Calculated properties

Cu3PSSe3 in Cm, No. 8 | PBE0 | calculated VBM–CBM gap 2.15 eV
Hg4Be2Te5Se in Cm, No. 8 | HSE06 | calculated VBM–CBM gap 0.92 eV
scheelite SrWO4 in I41/a, -0.75% uniaxial strain along [110] | HISS | calculated VBM–CBM gap 6.85 eV
RbO2Cl in Cmcm, No. 63, cell parameters taken from KO2Cl | AK13 | calculated VBM–CBM gap 3.22 eV
MnFeAl2 in P4/mmm, +2% biaxial strain in the (100) plane | HSE06 | calculated VBM–CBM gap 0.00 eV
BiLuO2S in P3m1, No. 156 | HSE06 | calculated VBM–CBM gap 3.20 eV
ZnIrHfMg in F-43m, No. 216 | HSE06 | calculated VBM–CBM gap 0.00 eV
CuYSe2 in P2/m, No. 10, cell parameters taken from YCuS2 | PBEsol (remark: doubtful: the gap is so narrow that the bands may be crossed or inverted) | calculated VBM–CBM gap 0.07 eV
ZnGa6La in P4/mmm, No. 123 | HSE06 | calculated VBM–CBM gap 0.00 eV
nickel metasilicate (NiSiO3) in R-3, No. 148, uniaxial [0001] strain of -0.75% | DD-RSH-CAM | calculated VBM–CBM gap 7.80 eV
PtSn2Se6 in P-31m, No. 162, +1.5% (0001) biaxial strain | r²SCAN+rVV10 | calculated VBM–CBM gap 0.92 eV
BiHgRbBr6 in P312, No. 149 | HSE06 | calculated VBM–CBM gap 3.43 eV